Simulation summary

formula & symmetry & system & theory & remark & substitutional energy [eV] \\
\hline
B20 NiSi & No. 198 & Mg replacing Si, substituted fraction x = 1/16 & r2SCAN+rVV10 & - & -0.84 \\
CaMg6Y & P4/mmm & Zn substituting for Mg (site 1 of 2), 1 in 24 & PET-MAD-S 1.6 (machine-learned potential) & - & -0.03 \\
Zr2Si & I4/mcm & Rh substituting for Zr, 1 in 16 & r2SCAN+SOC & - & 0.88 \\
ordered InP0.5As0.5 & No. 8 & Fe replacing In (site 1 of 8), substituted fraction x = 1/16 & BLYP & doubtful: it includes the strain energy of another functional's geometry & 1.36 \\
InCu3Ga4O8 & Pmm2 & Pb substituting for Ga (site 1 of 2), 1 in 8 & PBEsol+D3(BJ) & doubtful: it includes the strain energy of another functional's geometry & 4.54 \\
MoNi9Al2 & P4/mmm & Zn substituting for Ni (site 3 of 4), 1 in 36 & r2SCAN+rVV10 & doubtful: it includes the strain energy of another functional's geometry & 0.16 \\
Ga5Rh6Sc & No. 12 & Zn replacing Ga (site 3 of 3), substituted fraction x = 1/15 & GGA-PBEsol & - & 0.10 \\
PdIn & Pm-3m & Si substituting for Pd, 1 in 16 & LDA & doubtful: it includes the strain energy of another functional's geometry & 2.43 \\
GaZnNO & No. 29 & As replacing N, substituted fraction x = 1/8 & r2SCAN+rVV10 & - & 2.50 \\
zero-dimensional perovskite PbCs4Br6 & No. 167 & In replacing Pb, substituted fraction x = 1/4 & r²SCAN & - & 0.97 \\
Hg2MgSTe2 & No. 8 & Cl replacing Te (next to 3 Hg and 1 Mg), substituted fraction x = 1/12 & r2SCAN+SOC & doubtful: it includes the strain energy of another functional's geometry & -0.49 \\
CoMg15 & No. 187 & Zn replacing Mg (site 5 of 5), substituted fraction x = 1/45 & r2SCAN+rVV10 & doubtful: it includes the strain energy of another functional's geometry & -0.41 \\
FeSi2 & Cmce & Be substituting for Si (site 2 of 2), 1 in 16 & r2SCAN+rVV10 & doubtful: it includes the strain energy of another functional's geometry & 1.32 \\
double perovskite InBa2SbO6 & - & Hg replacing In, substituted fraction x = 1/4 & r²SCAN & - & 5.63 \\
Ir & - & substitutional Ta, substituted fraction x = 1/27 & GGA-PBEsol & - & -2.42 \\
CoIrMn4Si2 & No. 115 & Pt replacing Ir, substituted fraction x = 1/4 & PET-OMat-S (machine-learned potential) & - & 0.42 \\
Sn2SrTe3 & No. 12 & Sb replacing Te (site 1 of 2), substituted fraction x = 1/15 & PET-MAD-S 1.6 (machine-learned potential) & - & 1.14 \\
Ni4Hf3As4 & No. 1 & Sn replacing As (site 1 of 4), substituted fraction x = 1/12 & GGA-PBEsol & - & 1.13 \\
ordered W0.5Mo0.5Si2C3 & No. 156 & Bi replacing Si (site 1 of 4), substituted fraction x = 1/16 & r²SCAN & - & 4.92 \\
δ-Pd2Al3 & P-3m1 & As substituting for Al (11-fold site), 1 in 27 & optB86b-vdW & doubtful: it includes the strain energy of another functional's geometry & 1.22 \\
FeSi-type CoSi & - & Rh replacing Si, substituted fraction x = 1/16 & GGA-PBEsol & - & 2.62 \\
SnHf4Se8Te2 & No. 156 & Br replacing Te (site 1 of 2), substituted fraction x = 1/6 & r²SCAN & doubtful: it includes the strain energy of another functional's geometry & -0.79 \\
Ni4RhNb & No. 216 & Pd replacing Rh, substituted fraction x = 1/4 & PET-OMat-S (machine-learned potential) & - & -0.19 \\
NiAu2In & P4/mmm & Pt substituting for Au, 1 in 16 & optB88-vdW & doubtful: it includes the strain energy of another functional's geometry & -0.53 \\